DFT results

r²SCAN+rVV10//rev-vdW-DF2 gives RuO₂ adsorbed on CO-precovered Ru(0001) with 7.9 CO per nm² (supercell area of 1.02 nm²) (remark: the same calculation in rev-vdW-DF2 missed its lab check on clean surfaces) an adsorption energy (negative if bound) of -4.91 eV and a change in adsorption energy from the clean surface (positive if weaker) of 0.59 eV.

HSE06-D3//r²SCAN+rVV10 gives NEt3 adsorbed on β-Si3N4(0001) with 6.0 F and 6.0 NH per nm² (adsorbed without dissociation, 0.67/nm²) (remark: not checked against measurements) an adsorption energy (negative if bound) of -0.62 eV.

rev-vdW-DF2 predicts that atomic F on B-precovered Ir(211) (16.4 B/nm²) (supercell area of 1.09 nm²) (remark: this method missed its lab check on clean surfaces) has an adsorption energy (negative if bound) of -5.55 eV and a change in adsorption energy from the clean surface (positive if weaker) of -1.30 eV.

ωB97M-V//r²SCAN+rVV10 predicts that Mo(NMe2)4 adsorbed on amorphous HfO2 with 6.7 OH per nm² (coverage 0.84 per nm², intact) (remark: not checked against measurements; one small patch, and a learned potential made the glass; at best metastable, as a reacted form is lower in r2SCAN+rVV10) has an adsorption energy (negative if bound) of -1.66 eV.

rev-vdW-DF2//r²SCAN+rVV10 gives SiMe3Cl adsorbed on amorphous SiO2 with 2.1 OSiMe3 and 2.1 OH per nm² (adsorbed without dissociation, 0.69/nm²) (remark: not checked against measurements; one small patch, and a learned potential made the glass) an adsorption energy (negative if bound) of -0.46 eV.

vdW-DF2 gives the SiH₃(NiPr₂) adsorption complex on fully NH-terminated TiN(111), the NH sitting in the following N layer positions (adsorbed without dissociation, 1.08/nm²) (remark: not checked against measurements; an idealized termination) an adsorption energy (negative if bound) of -0.57 eV.

CCSD(T)-corrected RPA+rSE//r²SCAN+rVV10 predicts that SiCl₄ on the Si(100)-(2×1):Br surface, one Br on every dimer atom (adsorbed without dissociation, 0.85/nm²) (remark: not checked against measurements) has an adsorption energy (negative if bound) of -0.31 eV.

HSE06-D3//r²SCAN+rVV10 gives O₂ on GaN(0001) terminated by a 3:1 mix of NH₂ and NH₃ on the top Ga atoms (adsorbed without dissociation, 0.95/nm²) (remark: not checked against measurements; the slab has an unscreened polarization field) an adsorption energy (negative if bound) of -0.08 eV.

optB88-vdW//rev-vdW-DF2 gives CH3Cl adsorbed on Al/Sc-terminated Al3Sc(111) (remark: the same calculation in rev-vdW-DF2 missed its lab check) an adsorption energy (negative if bound) of -0.64 eV and a formation energy (against CH4(g), HCl(g) and H2(g)) of 0.19 eV.

optB88-vdW//rev-vdW-DF2 predicts that BH2OC(CH3)(CHC(CH3)(O)) adsorbed on Mo(321) (remark: the same calculation in rev-vdW-DF2 missed its lab check) has an adsorption energy (negative if bound) of -3.36 eV and a formation energy (against BH3(g), H2O(g), CH4(g) and H2(g)) of 0.12 eV.

HSE06-D3//r²SCAN+rVV10 gives AlMe2Cl adsorbed on hydroxylated α-Al2O3(0001), with 5.1 terminal OH and 5.1 bridging OH per nm² (adsorbed without dissociation, 0.73/nm²) (remark: not checked against measurements; counts from the monomer, though the vapour can be largely dimers) an adsorption energy (negative if bound) of -1.94 eV.

r²SCAN+rVV10 predicts that SiH3Cl adsorbed on Si0.5Ge0.5(100)-(2×1), with one H on each dimer atom (coverage 0.82 per nm², intact) (remark: not checked against measurements; one random arrangement of the alloy) has an adsorption energy (negative if bound) of -0.27 eV.

RPBE-D3//r²SCAN+rVV10 predicts that H₂O₂ on the clean rutile TiO₂(110) surface (adsorbed without dissociation, 0.87/nm²) (remark: depends on the slab's thickness) has an adsorption energy (negative if bound) of -0.88 eV.

ωB97M-V//r²SCAN+rVV10 gives BF₃ adsorbed on a freestanding MoS₂ monolayer with one S vacancy per 16 top-layer S sites (adsorbed without dissociation, 0.72/nm²) (remark: not checked against measurements) an adsorption energy (negative if bound) of -0.26 eV.

r²SCAN+rVV10//rev-vdW-DF2 predicts that AlH2(N(CH3)2) adsorbed on Al/Ni-terminated NiAl(110) (remark: the same calculation in rev-vdW-DF2 missed its lab check) has an adsorption energy (negative if bound) of -2.78 eV and a formation energy (against Al(s), CH4(g), NH3(g) and H2(g)) of -0.03 eV.

r²SCAN+rVV10 predicts that adsorbed Si₂H₆ on a bare monoclinic ZrO₂ (1̄11) surface (adsorbed without dissociation, 0.75/nm²) (remark: not checked against measurements; at best metastable, as a reacted form is lower in r2SCAN+rVV10) has an adsorption energy (negative if bound) of -1.01 eV.